Calculated properties

compound	space group	case	functional	peak kinetic energy of the most energetic secondary recoil for a primary recoil of 6.91 eV [eV]	peak kinetic energy of the most energetic secondary recoil for a primary recoil of 8.29 eV [eV]	peak kinetic energy of the most energetic secondary recoil for a primary recoil of 9.95 eV [eV]	peak kinetic energy of the most energetic secondary recoil for a primary recoil of 11.9 eV [eV]	peak kinetic energy of the most energetic secondary recoil for a primary recoil of 14.3 eV [eV]	peak kinetic energy of the most energetic secondary recoil for a primary recoil of 15.7 eV [eV]
Si	No. 227	recoiling Si atom, PKA coordinated by 4 Si, 144-atom supercell, 0 K, recoil direction [1 0.31 -0.38], 56° from the direction to a bonded neighbor, impact parameter 0.2 Å with the Si atom 4.5 Å ahead	r2SCAN molecular dynamics	2.6	2.5	2.1	2.2	2.1	3.0